{"compound": "NaZr2TiF11", "space_group": "C2/m", "system": "point defect Ti_i^{×}, 30-atom host supercell, chemical potentials taken from the elemental phases", "method": "r²SCAN", "remark": "doubtful", "E_form [eV]": 2.9}
{"compound": "NaCuMnSe2", "space_group": "Cm", "system": "point defect V_Mn^{×}, 30-atom host supercell, chemical potentials taken from the elemental phases", "method": "PBEsol", "E_form [eV]": 0.5}
{"compound": "Cd5ZnS3Se3", "space_group": "Pm", "system": "point defect V_Cd^{×} (site 1 of 5), 24-atom host supercell, chemical potentials taken from the elemental phases", "method": "PBEsol", "E_form [eV]": 3.5}
{"compound": "ordered Rb0.2Na0.8I", "space_group": "C2/m", "system": "point defect V_I^{×} (next to 4 Na and 2 Rb), 30-atom host supercell, chemical potentials taken from the elemental phases", "method": "r²SCAN+rVV10", "remark": "doubtful: it includes the strain energy of another functional's geometry", "E_form [eV]": 4.2}
{"compound": "ScNi2Si", "space_group": "P63/mmc", "system": "point defect V_Ni^{×}, 32-atom host supercell, chemical potentials taken from the elemental phases", "method": "HSE06", "remark": "doubtful: it includes the strain energy of another functional's geometry", "E_form [eV]": 1.6}
{"compound": "NbW6Mo5", "space_group": "Immm", "system": "neutral W vacancy (next to 6 Mo and 2 Nb), 24-atom cell, from the pure elements", "method": "PBEsol", "E_form [eV]": 3.3}
{"compound": "HfTi3C2", "space_group": "P-3m1", "system": "neutral C vacancy (next to 6 Ti), 36-atom cell, from the pure elements", "method": "PET-MAD-S 1.6 (machine-learned potential)", "E_form [eV]": 3.3}
{"compound": "Si11C", "space_group": "P-4m2", "system": "point defect Cu_i^{×}, in the silicon-rich limit, using a cell of 48 atoms", "method": "r²SCAN+D3(BJ)-ATM", "E_form [eV]": 1.7}
{"compound": "Pt4Sn", "space_group": "C2/c", "system": "point defect V_Sn^{×}, in the platinum-rich limit, using a cell of 30 atoms", "method": "HSE06", "remark": "doubtful: it includes the strain energy of another functional's geometry", "E_form [eV]": 1.4}
{"compound": "Ta2W2Mo3P7", "space_group": "P3m1", "system": "neutral Mo-on-P antisite (site 4 of 7), 56-atom cell, from the pure elements", "method": "PET-OMat-S (machine-learned potential)", "E_form [eV]": 4.7}
{"compound": "BaMo6Te8", "space_group": "R-3", "system": "point defect C_i^{×}, 30-atom host supercell, chemical potentials taken from the elemental phases", "method": "PET-OMat-S (machine-learned potential)", "E_form [eV]": 2.6}
{"compound": "sodium orthotitanate (Na4TiO4)", "space_group": "P-1", "system": "point defect V_Na^{×} (site 3 of 4), 36-atom host supercell, chemical potentials taken from the elemental phases", "method": "r²SCAN", "E_form [eV]": 4.4}